DFT results

c-Si, As-As pair (As_Si–As_Si), energetically preferred configuration in each charge state; HSE06 (remark: the pair may not be bound); isotropic elastic dipole in charge state +2 with the Fermi level at the VBM (positive for lattice expansion): 3.4 eV
fluorite-type NiSi₂, Sn-on-Si substitution; r2SCAN (remark: not checked against measurements); elastic dipole P, with Pij = P δij (positive for expansion of the host): 11.4 eV
3C-SiC (space group #216), Ag interstitial, lowest-energy state along the hop path; PBEsol (remark: a rival form or path lies close; not checked against measurements); isotropic elastic dipole in charge state +1 with the Fermi level at the VBM (positive for lattice expansion): 27.0 eV
zincblende Si₀.₅Ge₀.₅ (space group #216), K interstitial, atomically ordered alloy, minimum-energy site along the migration pathway; HSE06 (remark: a rival form or path lies close; not checked against measurements); isotropic elastic dipole in charge state +1 with the Fermi level at the VBM (positive for lattice expansion): 15.2 eV
fcc Ir (space group #225), substitutional Ag dopant; PBEsol (remark: this method missed its lab check); elastic dipole P, with Pij = P δij (positive for expansion of the host): 4.9 eV
B2 RuAl (space group #221), Ni-on-Ru substitution; r2SCAN (remark: not checked against measurements); elastic dipole P, with Pij = P δij (positive for expansion of the host): -3.7 eV
α-Ge, substitutional N dopant, energetically preferred configuration in each charge state; HSE06; principal value of the isotropic elastic dipole tensor, P, for q = 0 (positive = expansive): -10.5 eV
Pt (space group #225), substitutional Cu dopant; RPBE (remark: the same calculation in PBEsol missed its lab check); elastic dipole P, with Pij = P δij (positive for expansion of the host): -4.4 eV
rocksalt TaC, O-on-C substitution; PBEsol (remark: not checked against measurements); elastic dipole P, with Pij = P δij (positive for expansion of the host): 2.7 eV
zincblende GaP, Na interstitial, lowest-energy state along the hop path; HSE06 (remark: a rival form or path lies close; not checked against measurements); isotropic elastic dipole in charge state +1 with the Fermi level at the VBM (positive for lattice expansion): 8.3 eV
fcc Co, substitutional vanadium dopant; PBEsol (remark: the same calculation in RPBE missed its lab check); elastic dipole P, with Pij = P δij (positive for expansion of the host): 0.5 eV